First-principles data

DFT-PBEsol gives Sn 5-atom cluster on dimerized Si(100)-(2×1) carrying a single H on every dimer atom (best structure from the search, no reaction with the substrate) (remark: the same calculation in r2SCAN+rVV10 missed its lab check; rests on an intact structure that is metastable against reacting with the surface) an energy required to break up into separate 3- and 2-atom clusters on the surface of 2.36 eV.